When Ni(acac) adsorbed on Ni(111) (acac: acetylacetonate) is calculated with rev-vdW-DF2, the shortest adsorbate-surface Ni-Ni bond length is 2.30 Å, the nearest-neighbour O_ads–Ni_surf distance is 2.03 Å, the max. C-C bond length (adsorbate) is 1.51 Å, the longest nickel-oxygen bond length in the adsorbate is 1.96 Å and the longest carbon-oxygen bond length in the adsorbate is 1.30 Å.
When Ni(acac)2 adsorbed on Al/Ni-terminated NiAl(110) precovered with 2.4 CH3 per nm² (1.64 nm² cell, acac: acetylacetonate) is calculated with rev-vdW-DF2, the shortest adsorbate-surface Ni-Ni bond length is 2.56 Å, the nearest-neighbour Ni_ads–Al_surf distance is 2.68 Å, the nearest-neighbour O_ads–Al_surf distance is 1.92 Å, the max. C-C bond length (adsorbate) is 1.50 Å, the longest nickel-oxygen bond length in the adsorbate is 2.06 Å and the longest carbon-oxygen bond length in the adsorbate is 1.32 Å.
We ran r2SCAN+rVV10 on Ni(CO)4 adsorbed on the clean NiSi(010) surface, indexed in the Pnma setting with b shortest (0.89 intact molecules per nm²) (remark: partly dissociated, with a bond stretched by over 18%; the thin slab distorts; the surface is metastable, as it has a lower form; at best metastable, as a reacted form is lower in r2SCAN+rVV10) and found that its shortest Ni(ads)–Ni(surf) bond is 2.44 Å, its shortest interfacial Ni-Si bond, adsorbate Ni to substrate Si is 2.43 Å, its shortest interfacial C-Si bond, adsorbate C to substrate Si is 1.98 Å, its shortest interfacial C-Ni bond, adsorbate C to substrate Ni is 1.82 Å, its largest Δd(Ni-C) on adsorption is 0.334 Å and its largest Δd(C-O) on adsorption is 0.031 Å.